Computed values

* orthorhombic Cu2Y2Ge [Cmmm, no. 65]: AM05 mean density of states in a window of roughly ±0.2 eV centred on EF 0.681 states/eV per atom
* orthorhombic Sn2RuZr4Hf2 [Amm2, no. 38]: r2SCAN meta-GGA mean density of states in a window of roughly ±0.2 eV centred on EF 0.947 states/eV per atom, VRH shear modulus G 52.90 GPa, E_VRH 138.2 GPa, Voigt-Reuss-Hill Poisson ratio ν_VRH 0.306, aggregate compressional wave velocity VP 4.570 km s⁻¹, speed of sound (shear waves, polycrystal) 2.416 km s⁻¹
* cubic Ru7Ir [Fm-3m, no. 225], +0.75% shear deformation between [110] and [001]: DFT (PBEsol) mean density of states in a window of roughly ±0.2 eV centred on EF 0.979 states/eV per atom, energy difference ΔE with respect to the unstrained lattice 0.667 meV atom⁻¹, shear stress component 2.091 GPa
* Pb3HgTe4 [P4/mmm]: LDA (VWN) mean density of states in a window of roughly ±0.2 eV centred on EF 0.443 states/eV per atom
* tetragonal Al2Pd5Yb [I4/mmm, no. 139]: optB86b-vdW (remark: doubtful) mean density of states in a window of roughly ±0.2 eV centred on EF 0.348 states/eV per atom
* D022 Pt3V [I4/mmm, no. 139], -1.2% (001) biaxial strain: r2SCAN meta-GGA mean density of states in a window of roughly ±0.2 eV centred on EF 0.733 states/eV per atom, Fermi-surface average of vF 4.182 10⁵ m/s, spin polarization near the Fermi level 39.03 %, maximum local spin moment 1.250 μ_B, energy difference ΔE with respect to the unstrained lattice 5.393 meV atom⁻¹, half-trace of the in-plane stress tensor (compression negative) -4.906 GPa; vs lab value: unstrained Pt3V (phase not stated): ordered moment 1 μB (for V, 1.7 K, atomically ordered)
* tetragonal Cu2Zr2GeSiSb2 [P-4m2, no. 115]: WC mean density of states in a window of roughly ±0.2 eV centred on EF 0.223 states/eV per atom
* orthorhombic CoRu3Hf4 [Pmmm, no. 47], +1% (001) biaxial strain: WC mean density of states in a window of roughly ±0.2 eV centred on EF 0.546 states/eV per atom, spin polarization near the Fermi level 22.42 %, maximum local spin moment 0.499 μ_B
* WInO4 [Cmmm]: AM05 mean density of states in a window of roughly ±0.2 eV centred on EF 0.212 states/eV per atom
* tetragonal MoNb7 [P4/mmm, no. 123], -1.5% (110) biaxial strain: vdW-DF-C09 mean density of states in a window of roughly ±0.2 eV centred on EF 1.259 states/eV per atom
* cubic RuPu [Pm-3m, no. 221], +1.6% strain applied along the [110] axis: PBEsol+SOC (remark: doubtful) mean density of states in a window of roughly ±0.2 eV centred on EF 2.416 states/eV per atom, maximum local spin moment 4.221 μ_B, largest absolute orbital contribution to an atom's magnetic moment 1.872 μ_B
* rhombohedral MoBiN2 [R-3m, no. 166]: mBEEF mean density of states in a window of roughly ±0.2 eV centred on EF 0.742 states/eV per atom, Fermi-surface average of vF 4.076 10⁵ m/s